First-principles data

Within GGA-PBEsol, gallium-doped wurtzite Al₀.₇₅Sc₀.₂₅N (8.33% of cation sites) ((0001) thin film, -3% epitaxial strain, one Al₃₂Sc₁₂Ga₄N₄₈ SQS supercell, lowest unconstrained path found for ferroelectric switching of 48 f.u.) (remark: not checked against measurements) is found to have a switching barrier of 83.5 meV per formula unit.

Within HSE06 on r2SCAN+rVV10 geometries, lanthanum-doped wurtzite AlN (16.7% of cation sites) ((0001) thin film, +1% epitaxial strain, one Al₄₀La₈N₄₈ SQS supercell, lowest unconstrained path found for ferroelectric switching of 48 f.u.) (remark: not checked against measurements) is found to have a switching barrier of 42.7 meV per formula unit.

Pca2₁ Hf₀.₅Zr₀.₅O₂ with 6.25% Sb on cation sites, compensated by vacancies on 1.56% of O sites (unstressed, one Hf₁₅Zr₁₅Sb₂O₆₃ SQS, +P to −P along the lowest unconstrained path located, 32 f.u. switched) was studied in r2SCAN+rVV10 (remark: not checked against measurements), where its switching barrier equals 47.3 meV per formula unit.

Within LDA, Hf₀.₅Zr₀.₅O₂ (polar orthorhombic, No. 29) doped with Sc and Nb on 12.5% and 12.5% of the cation sites respectively (zero stress, single Hf₁₂Zr₁₂Sc₄Nb₄O₆₄ SQS, homogeneous polarization switching via Pbcm, O ions crossing the cation planes) (remark: not checked against measurements) is found to have a switching barrier of 131.8 meV per formula unit, an energy of the reversed state relative to the start, with the dopants left in place of 0.7 meV per formula unit and a spontaneous polarization (half the charge switched along c) of 66.4 μC/cm².

wurtzite-structure GaN containing 25 at.% strontium and 25 at.% tin relative to total cations (unstressed, one Ga₂₄Sr₁₂Sn₁₂N₄₈ SQS, +P to −P along the lowest unconstrained path located, 48 f.u. switched) was studied in LDA (remark: not checked against measurements; a structure has almost no gap, so the k-mesh may be too coarse), where its switching barrier equals 47.0 meV per formula unit.

ZrO₂:Sr (Pca2₁, Sr on 6.25% of cation sites, 3.12% of O sites vacant for charge balance), dopants filling adjacent (010) cation planes in turn (zero stress, Zr₃₀Sr₂O₆₂ supercell, lowest-energy unconstrained polarization switching path found for 32 formula units) was studied in HSE06 on r2SCAN+rVV10 geometries (remark: not checked against measurements), where its switching barrier equals 57.1 meV per formula unit.

Pca2₁ ZrO₂ with 6.25% Ga on cation sites, compensated by vacancies on 1.56% of O sites (zero stress, single Zr₃₀Ga₂O₆₃ SQS, homogeneous polarization switching via Pbcm, O ions crossing the cation planes) was studied in r2SCAN+rVV10 (remark: not checked against measurements), where its switching barrier equals 124.1 meV per formula unit, its energy of the reversed state relative to the start, with the dopants left in place equals 9.9 meV per formula unit and its spontaneous polarization (half the charge switched along c) equals 71.8 μC/cm².

Pca2₁ ZrO₂ ((001) film, +3% biaxial strain, homogeneous switching with exchange of the polar and spacer layers) was studied in r2SCAN+rVV10 (remark: not checked against measurements; the path passes a structure below both polar states), where its switching barrier equals 10.3 meV per formula unit.

boron-doped wurtzite Al₀.₇₅Sc₀.₂₅N (8.33% of cation sites) ((0001) thin film, -3% epitaxial strain, one Al₃₂Sc₁₂B₄N₄₈ SQS supercell, lowest unconstrained path found for ferroelectric switching of 48 f.u.) was studied in HSE06 on r2SCAN+rVV10 geometries (remark: not checked against measurements), where its switching barrier equals 49.3 meV per formula unit.

Pca2₁ Hf₀.₅Zr₀.₅O₂ with 6.25% La on cation sites, compensated by vacancies on 1.56% of O sites ((111)-oriented film at +1% epitaxial strain, biaxial, one Hf₁₅Zr₁₅La₂O₆₃ special quasirandom structure, uniform switching through the Pbcm phase, oxygen ions passing through the cation planes) was studied in LDA (remark: not checked against measurements), where its switching barrier equals 141.4 meV per formula unit, its energy of the reversed state relative to the start, with the dopants left in place equals 1.4 meV per formula unit and its spontaneous polarization (half the charge switched along c) equals 66.8 μC/cm².

wurtzite GaN with Er on 8.33% of the cation sites (stress-free, one quasi-random Ga44Er4N48 cell, lowest unconstrained path found for polarization reversal in 48 formula units) was studied in HSE06 on r2SCAN+rVV10 geometries (remark: not checked against measurements), where its switching barrier equals 94.0 meV per formula unit.

polar orthorhombic (Pca21) ZrO2 with Y on 6.25% of the cation sites and compensating vacancies on 1.56% of the O sites, with the dopants filling adjacent cation planes in turn, normal to the polar phase's c axis (stress-free, Zr30Y2O63 cell, uniform polarization reversal through the tetragonal structure) was studied in r²SCAN (remark: not checked against measurements), where its switching barrier equals 20.4 meV per formula unit and its energy of the reversed state relative to the start, with the dopants left in place equals 6.4 meV per formula unit.